First-principles data

Within HSE06+D3(BJ)//r2SCAN+rVV10, the Fe_n cluster (n = 4) adsorbed on a 1T-phase HfS<sub>2</sub> monolayer (lowest-energy structure found, unreacted with the surface) (remark: the same calculation in r2SCAN+rVV10 missed its lab check) is found to have an E<sub>b</sub>/n relative to isolated adatoms (positive = attractive) of -0.42 eV and a cluster binding energy per atom with respect to atoms in vacuum (> 0 if bound) of 2.21 eV.

Within transition-state theory on r2SCAN+rVV10, the reaction CCl4(g) → CCl3* + Cl* (dissociative adsorption; CCl3 goes to the As atom and Cl to the Ga atom) at a threefold atom at the trench's edge and the dimer atom that it bears (bare Ga and bare As) on clean GaAs(001)-(2×4)β2 (A = 2.55 nm² per surface cell) (remark: this method missed its lab check on barriers; a carrier lies partly on the slab's underside; a spin crossing wasn't calculated; a structure isn't fully relaxed; its electronic state is in doubt; the path was followed in a higher electronic state) is found to have a lg(r/s⁻¹) per free surface site, gas → TS, 1 Torr, 400 °C of 3.2, a lg(r/s⁻¹) per free surface site, gas → TS, 1 Torr, 550 °C of 3.1, a lg(r/s⁻¹) per free surface site, gas → TS, 1 Torr, 700 °C of 3.1, a log10 of the rate constant in s⁻¹ from the adsorbed state at 400 °C of 10.2, a log10 of the rate constant in s⁻¹ from the adsorbed state at 550 °C of 10.6 and a log10 of the rate constant in s⁻¹ from the adsorbed state at 700 °C of 10.9.